First-principles data

loss of H from Ir(acac)(CO)₂* to give Ir(CH₃C(O)CC(CH₃)O)(CO)₂* and H* on Ir(111) precovered by B at 23.0 per nm², 1.61 nm² cell, acac: acetylacetonate
functional: rev-vdW-DF2
remark: this method missed its lab check on clean surfaces' barriers; the layer has a lower arrangement that the search missed; the search may have missed a lower arrangement of the layer
activation energy from the adsorbed reactant: 2.37 eV
apparent activation barrier, referenced to the gas-phase reactant: -0.27 eV
ETS(covered) − ETS(clean), both relative to the gas phase: 1.70 eV

elementary step Mo(C₆H₆)* + * → Mo* + C₆H₆* on Mo(321)
functional: rev-vdW-DF2
remark: this method missed its lab check; an adsorbate's ring lies on the surface, and has nearly left its metal
activation energy from the adsorbed reactant: 0.43 eV

H₂O(ads) → OH(ads) + H(ads) on Ru(0001) at a F precoverage of 11.8 nm⁻², simulation cell of 1.02 nm² in the surface plane
functional: RPBE//rev-vdW-DF2
remark: the barrier may be too high, as the path starts above the reactants' lowest state
activation energy from the adsorbed reactant: 2.38 eV
Ea of the reverse step, with the products adsorbed apart as the reference: 0.62 eV
apparent activation barrier, referenced to the gas-phase reactant: 1.56 eV
ETS(covered) − ETS(clean), both relative to the gas phase: 0.84 eV

reaction Ni(EtCp)2* → Ni(EtCp)* + (EtCp)* on Al/Ni-terminated NiAl(110) precovered with 2.4 (EtCp) per nm², simulation cell of 1.64 nm² in the surface plane
functional: rev-vdW-DF2
remark: this method missed its lab check on clean surfaces' barriers; the layer rearranges into a higher form than its reference, and a lower one may exist; the search may have missed a lower arrangement of the layer; DFT didn't follow the whole path; the saddle is mainly another motion than the bond's breaking
activation energy from the adsorbed reactant: 2.35 eV
apparent activation barrier, referenced to the gas-phase reactant: 1.46 eV

decomposition of adsorbed CC(O)CHC(O)O to adsorbed OC(O)CHCO and adsorbed atomic carbon on the Rh(100) surface
functional: r2SCAN+rVV10//rev-vdW-DF2
remark: the same calculation in rev-vdW-DF2 missed its lab check
activation energy from the adsorbed reactant: 0.91 eV

the reaction Ru(dmbd)(CO)3* → Ru(dmbd)(CO)2* + CO* on Al-terminated RuAl(100) precovered with 22.3 Ru per nm², 1.61 nm² cell, dmbd: 2,3-dimethylbutadiene
functional: r2SCAN+rVV10//rev-vdW-DF2
remark: the same calculation in rev-vdW-DF2 missed its lab check on clean surfaces' barriers; may include the slab's own magnetism; an adsorbed state may be short-lived; it may split as it lands; the search may have missed a lower arrangement of the layer
activation energy from the adsorbed reactant: 0.13 eV